Computed values

1. CuMnTe4O10 (P42/nbc): r²SCAN+U nearest neighbours (Te–O) 1.89 Å, nearest neighbours (Cu–O) 1.98 Å, nearest neighbours (Mn–O) 2.23 Å
2. monoclinic FeLiF3 (#11): r²SCAN+U nearest neighbours (Li–F) 1.90 Å, nearest neighbours (Fe–F) 2.00 Å
3. Y3AuIn3Ge2 (P-62m): DFT-r2SCAN nearest neighbours (In–Ge) 2.83 Å, nearest neighbours (Au–In) 2.84 Å, nearest neighbours (Y–Au) 3.02 Å
4. Rb2UF6 (Immm): r²SCAN+U nearest neighbours (U–F) 2.21 Å, nearest neighbours (Rb–F) 2.80 Å
5. orthorhombic IrZr4N2 (#63): DFT-r2SCAN nearest neighbours (Zr–N) 2.26 Å, nearest neighbours (Zr–Ir) 2.64 Å
6. Tl5Te3 (I4/mcm): r²SCAN+rVV10 nearest neighbours (Tl–Te) 3.16 Å
7. monoclinic EuGeP2O8 (#12): DFT-r2SCAN nearest neighbours (P–O) 1.51 Å, nearest neighbours (Ge–O) 1.83 Å, nearest neighbours (Eu–O) 2.60 Å
8. orthorhombic U3TlO9 (#65): r²SCAN+U nearest neighbours (U–O) 2.03 Å, nearest neighbours (Tl–O) 3.53 Å
9. tetragonal IrMg2H5 (#107): DFT-r2SCAN nearest neighbours (Ir–H) 1.65 Å, nearest neighbours (Mg–H) 2.28 Å
10. triclinic C10H12BrNO4 (#2): r²SCAN+rVV10 nearest neighbours (C–H) 1.08 Å, nearest neighbours (O–N) 1.23 Å, nearest neighbours (C–C) 1.38 Å, nearest neighbours (C–O) 1.40 Å, nearest neighbours (C–Br) 1.95 Å
11. Rb2KPuF6 (C2/m): r²SCAN+U nearest neighbours (Pu–F) 2.28 Å, nearest neighbours (K–F) 2.59 Å, nearest neighbours (Rb–F) 2.78 Å
12. orthorhombic GaFeCaO4 (#63): r²SCAN+U nearest neighbours (Ga–O) 1.83 Å, nearest neighbours (Fe–O) 1.88 Å, nearest neighbours (Ca–O) 2.34 Å
13. tetragonal VNb4Ta4 (#139): DFT-r2SCAN nearest neighbours (Ta–V) 2.80 Å, nearest neighbours (Ta–Nb) 2.83 Å
14. hexagonal V3Na5F12 (#189): r²SCAN+U nearest neighbours (V–F) 2.00 Å, nearest neighbours (Na–F) 2.26 Å
15. Sc8Ge3PSe4 (R-3m): DFT-r2SCAN nearest neighbours (Sc–P) 2.67 Å, nearest neighbours (Sc–Ge) 2.68 Å, nearest neighbours (Sc–Se) 2.79 Å
16. tetragonal ZrCs2IBr5 (#107): r²SCAN+rVV10 nearest neighbours (Zr–Br) 2.63 Å, nearest neighbours (Zr–I) 2.88 Å, nearest neighbours (Cs–Br) 3.86 Å
17. monoclinic Ac2YK3Se6 (#12): r²SCAN+rVV10 nearest neighbours (Y–Se) 2.90 Å, nearest neighbours (Ac–Se) 3.08 Å, nearest neighbours (K–Se) 3.27 Å
18. monoclinic Pd8Si2S (#12): DFT-r2SCAN nearest neighbours (Pd–Si) 2.34 Å, nearest neighbours (Pd–S) 2.48 Å
19. Ge3AsP2 (C2/m): r²SCAN+rVV10 nearest neighbours (Ge–P) 2.34 Å, nearest neighbours (Ge–As) 2.44 Å
20. monoclinic C10H16O2 (#9): r²SCAN+rVV10 nearest neighbours (H–O) 0.98 Å, nearest neighbours (C–H) 1.09 Å, nearest neighbours (C–O) 1.22 Å, nearest neighbours (C–C) 1.51 Å
21. CuNb2O6 (C2/m): r²SCAN+U nearest neighbours (Nb–O) 1.78 Å, nearest neighbours (Cu–O) 1.89 Å
22. orthorhombic Pt3Rh2Cr (#70): DFT-r2SCAN nearest neighbours (Rh–Rh) 2.71 Å, nearest neighbours (Cr–Pt) 2.72 Å, nearest neighbours (Rh–Pt) 2.72 Å
23. trigonal Ac2TeSe2 (#164): r²SCAN+rVV10 nearest neighbours (Ac–Se) 3.03 Å, nearest neighbours (Ac–Te) 3.56 Å
24. rhombohedral MnCe3K3S8 (#166): r²SCAN+rVV10 nearest neighbours (Mn–S) 2.67 Å, nearest neighbours (Ce–S) 2.75 Å, nearest neighbours (K–S) 3.15 Å